First-principles data

Q: What does PET-OMat-S (machine-learned potential) give for In2Ga2PSb3 in P3m1 (on the lattice of In2Ga2AsSb3)?
A: The bulk elastic modulus is 37 GPa.

Q: What does HSE06 give for Be4Te5Zn in I-4m2?
A: The V/N is 23.6 Å^3/atom.

Q: What does LDA give for C7H4Br2Se in P2_1/m?
A: The calculated electronic band gap is 0.84 eV.

Task: estimate the HSE06 result for Co3CrSc2 in R-3m (remark: without LO-TO splitting).
Answer: maximum zone-center phonon frequency (no LO-TO splitting) 332 cm-1

Task: estimate the rev-vdW-DF2 result for ordered Hf0.4Zr0.6Se0.8Te1.2 in Cm.
Answer: calculated electronic band gap 0.00 eV

Task: estimate the M06-HF result for ordered AuAl0.5Ga0.5S0.5Se1.5 in P1 (cell parameters taken from Ag2AlGaSSe3).
Answer: calculated electronic band gap 7.20 eV

Q: What does rVV10 give for CH3GeNO in Pnma (2 GPa)?
A: The average electron effective mass is 0.88 m₀.

Task: estimate the r²SCAN result for BC3Hf4 in Pm-3m.
Answer: bulk elastic modulus 231 GPa

Task: estimate the r²SCAN result for In4BiAs2Sb in C222 (P-4m2 order).
Answer: unit cell dimension a 6.370 Å, cell parameter along the b axis 6.379 Å, c-axis lattice parameter 12.84 Å, density 5.985 g/cm^3 and ⟨d_NN⟩ 2.731 Å

Task: estimate the MS0 result for Se2Ta in P2_1/c.
Answer: formation enthalpy -0.56 eV per atom

Task: estimate the GAM result for Co2Pt2Cu3 in R3m.
Answer: total magnetic moment per atom 0.55 μ_B/atom

Task: estimate the rVV10 result for C4H12Cl6O4Ta2 in P-1.
Answer: calculated minimum direct band gap 3.240 eV

Task: estimate the BEEF-vdW result for WTi2IrO8 in Cmm2 (at 20 GPa).
Answer: density of states within about 0.4 eV of the Fermi energy 0.228 states/eV per atom

Task: estimate the M06-SX result for AuWZr2 in P4/mmm.
Answer: density of states within about 0.2 eV of the Fermi energy 0.468 states/eV per atom and Fermi-surface average of v_F 7.052 10⁵ m/s

Task: estimate the r²SCAN result for C6HfSi4Ta in Cm.
Answer: density 6.394 g/cm^3, ⟨d_NN⟩ 1.925 Å, unit cell dimension a 5.542 Å, cell parameter along the b axis 9.782 Å, c-axis lattice parameter 5.536 Å and conventional unit-cell parameter β 109.8 °

Q: What does MACE-MPA-0 (machine-learned potential) give for GePtTe in Pca2_1?
A: The bulk elastic modulus is 104 GPa.